1. CdCa2I6 (P-31m, No. 162), neutral Ca self-interstitial, supercell size: 27 atoms: HSE06+D3(BJ) calculated E_LUMO − E_HOMO 0.000 eV